Computed values

[r2SCAN+rVV10] Q³ α-cristobalite SiO2(101) surface (4.9 SiOH nm⁻²), band of the rock of CH3 bonded to Si (mixed with the antisymmetric Si-C stretch of CH3 bonded to Si; the 2nd highest in wavenumber of 3 such; 2 modes per cell) at the reacting site before the step O-SiMe3* + SiCl4 → O-SiCl3* + SiMe3Cl (earlier: SiMe3(NMe2) binds at O-H and loses NMe2 as HNMe2), 1.6 nm² surface cell (remark: such values missed their lab check in r2SCAN+rVV10): harmonic wavenumber of the band's lowest mode = 758 cm-1, harmonic wavenumber of the band's highest mode = 768 cm-1